Hf2TiNi4Ge4 (space group Immm, No. 71)
functional: r2SCAN
closest Ni–Ge contact distance: 2.35 angstrom
closest Ti–Ge contact distance: 2.66 angstrom
closest Hf–Ni contact distance: 2.78 angstrom

MgHgSe2 (space group P-4m2, No. 115)
functional: r2SCAN+rVV10
atomic volume: 27.4 A^3/atom

SrPmAgS3 (space group P2_1/m, No. 11)
functional: r2SCAN
electron effective mass m*: 0.52 mₑ

CuTi3Sn2(PO4)6 (space group P1, No. 1)
functional: HSE06
calculated bandgap: 3.64 eV

Sn3O2F2 (space group Pnma, No. 62)
functional: r2SCAN+rVV10
main component Vzz of the EFG tensor at O: -1.62 ×10²¹ V/m²
asymmetry parameter of the electric field gradient at O: 0.67
magnitude of e²qQ/h at the O site: 1.00 MHz
highest-frequency O NQR line: 0.279 MHz

Ti2Ta4In3C3 (space group C2/c)
functional: r2SCAN
DOS at the Fermi level (SOC included): 0.28 per eV per atom

SrHfZr2N4 (space group R3m)
functional: r2SCAN
compression modulus: 208 GPa

Ti2MnIr2ZnAl2 (space group P-4m2, No. 115)
functional: r2SCAN
mean ε2 over 800–2500 nm (interband only, no Drude term): 13